First-principles data

When a surface Si atom (bonded to 4 Ti, and to Si of the adsorbate; 0.1 Å above the adsorbate-free surface's top heavy atom) beside reacted SiHMe3 (split into C3H9Si (on Si and Ti) and H (on Si and Ti)) on bare (001) surface of C54-TiSi$_{2}$ (coverage 0.64 per nm²) is calculated with RPBE ΔSCF on r2SCAN+rVV10 geometries (remark: its lab check passed, but had no case like this; the thin slab distorts; the surface is metastable, as it has a lower form; other products may be lower), the Si 2p3/2 BE (vs. E$_{F}$, one-point calibration to experiment) is 99.25 eV and the Si 2p3/2 core-level shift with respect to the substrate line is 0.18 eV.

When a surface Si atom (bonded to 3 Si, and to Si of the adsorbate; 0.2 Å below the adsorbate-free surface's top heavy atom) beside reacted SiMe3(OH) (split into C3H9Si (on Si) and OH (on Si)) on bare Si(100), with buckled dimers (p(2×2)) (coverage 0.85 per nm²) is calculated with HSE06 ΔSCF on r2SCAN+rVV10 geometries (remark: its lab check passed, but had no case like this; other products may be lower), the Si 2p3/2 core ionization energy (relative to the vacuum level of the surface with no adsorbate, calibrated using one experimental peak) is 104.20 eV and the Si 2p3/2 core-level shift with respect to the substrate line is -0.09 eV.

We ran RPBE ΔSCF on r2SCAN+rVV10 geometries on a Si atom (bonded to 2 C and 2 Cl) of intact adsorbed SiMe2Cl2 on (2×2)-O_hcp/Ru(0001) at θ_O = 0.25 (coverage 0.99 per nm²) (remark: its lab check passed, but had no case like this; at best metastable, as a reacted form is lower) and found that its Si 2p3/2 BE (vs. E$_{F}$, one-point calibration to experiment) is 101.87 eV.

We ran RPBE ΔSCF on r2SCAN+rVV10 geometries on a Si atom (bonded to O and 3 C) of intact adsorbed SiMe3(OMe) on pristine (010) facet of Pnma NiSi (smallest lattice constant b) (coverage 0.89 per nm²) (remark: its lab check passed, but had no case like this; the thin slab distorts; the surface is metastable, as it has a lower form; the hole is probably overscreened in this small cell) and found that its Si 2p3/2 BE (vs. E$_{F}$, one-point calibration to experiment) is 102.09 eV and its Si 2p3/2 core-level shift with respect to the substrate line is 2.41 eV.